DFT-r2SCAN predicts that ZnWSiN4 in P21 has a ρ of 6.23 g/cm³, an energy above the convex hull of competing phases of 216 meV/atom and a cohesive energy per atom of 5.29 eV/atom.

r2SCAN+rVV10 predicts that Ti3S4F in P21/c has a formation enthalpy of -1.80 eV/atom.